Formula & Space group & System & expt. & Method & Remark & Surface energy [J/m²] \\
\hline
(110)-oriented Al$_{3}$CoIrPt surface & P4mm & 6.1 Å film & - & PET-OMat-S (machine-learned potential) & - & 1.68 \\
(001)-oriented O$_{3}$SnZn surface & C2/m & 7.7 Å film & - & MACE-MPA-0 (machine-learned potential) & - & 0.84 \\
orthorhombic NiGe & Pnma & (100) surface, 10.6 Å film & - & PBEsol & - & 2.03 \\
GeSiO4 & P21/c & (001) surface, 9.3 Å film & - & MACE-MPA-0+D3(BJ) (machine-learned potential) & - & 2.01 \\
GaAlP2 & R3m & (11-20) surface, 9.7 Å film & - & LAK & doubtful: it includes the strain energy of another functional's geometry & 1.02 \\
(11-20)-oriented GaInPSb surface & P3m1 & 8.4 Å film & - & PBE & doubtful: it includes the strain energy of another functional's geometry & 0.16 \\
(010)-oriented B$_{2}$FeNi surface & P2$_{1}$/m & 4.5 Å film & - & PBEsol & doubtful & 3.33 \\
AlN & F-43m & (110) surface, 9.3 Å film & - & LDA & doubtful: it includes the strain energy of another functional's geometry & 2.62 \\
Pt2Mo-type VNi2 & Immm & (100) surface, 3.8 Å film & - & MEAM (force field) & - & 2.38 \\
(11-20)-oriented CInTi$_{2}$ MAX phase surface & - & 4.7 Å film & - & PET-MAD-S 1.6 (machine-learned potential) & - & 2.32 \\
Ni2Cu3 & C2/m & (001) surface, 12.0 Å film & - & EAM (force field) & - & 2.07 \\
AlVC2 & P3m1 & (11-20) surface, 6.8 Å film & - & MACE-MPA-0 (machine-learned potential) & - & 2.00 \\
(001)-oriented rutile O$_{2}$V surface & P4$_{2}$/mnm & 5.6 Å film & - & PBEsol & - & 1.25 \\
TiAl & P-6m2 & (11-20) surface, 8.6 Å film & - & PBE & - & 1.50 \\
(001)-oriented CoPW surface & Pnma & 6.7 Å film & - & PBEsol & - & 2.85 \\
(001)-oriented Ga$_{4}$Ru$_{3}$ surface & C2/m & 4.8 Å film & - & PBEsol & - & 1.62 \\
(11-20)-oriented AsGePZn surface & R3m & 4.0 Å film & - & WC & doubtful: it includes the strain energy of another functional's geometry & 0.49 \\
Cd2HgSTe2 & Imm2 & (010) surface, 4.5 Å film & - & PBEsol & - & 0.23 \\
PtPdSi2 & Pmc21 & (010) surface, 6.0 Å film & - & PBEsol & - & 2.20 \\
(11-20)-oriented Pb$_{4}$SnTe$_{5}$ surface & R-3m & 9.1 Å film & - & r2SCAN & - & 0.26 \\
(11-20)-oriented Co$_{2}$NiSi$_{6}$ surface & P-3m1 & 5.6 Å film & - & PBEsol & - & 1.91 \\
(001)-oriented pyrite-type CuS$_{2}$ surface & - & 8.6 Å film & - & LDA & - & 0.48 \\
(11-20)-oriented MgO$_{2}$Zn surface & R3m & 6.5 Å film & - & r2SCAN & - & 1.34 \\
TiW & Cmmm & (010) surface, 4.5 Å film & - & EAM (force field) & - & 1.92 \\
(100)-oriented CsCuO surface & Cmcm & 11.8 Å film & - & rev-vdW-DF2 & doubtful: it includes the strain energy of another functional's geometry & 0.30 \\
MoC & F-43m & (110) surface, 9.9 Å film & - & PBE & doubtful: it includes the strain energy of another functional's geometry & 1.77 \\
Ni2In3 & P-3m1 & (10-10) surface, 3.8 Å film & - & PBE & doubtful: it includes the strain energy of another functional's geometry & 1.15 \\
(110)-oriented AlF$_{4}$Li surface & P-43m & 8.8 Å film & - & PBEsol & - & 0.29 \\
(110)-oriented CeS surface & Fm-3m & 10.1 Å film & - & PBE & - & 1.22 \\
stishovite (O$_{2}$Si) & P4$_{2}$/mnm & (110) face, 6.0 Å film & O2Si (amorphous, fused silica): mean surface energy 0.3 J/m² (approximate, solid-vapour) & PBE & - & 0.79 \\
(110)-oriented BFeNi surface & Fmmm & 3.6 Å film & - & PET-OMat-S (machine-learned potential) & - & 2.30 \\
(001)-oriented B19 PtTi surface & Pmma & 9.6 Å film & - & r2SCAN & doubtful: it includes the strain energy of another functional's geometry & 1.90 \\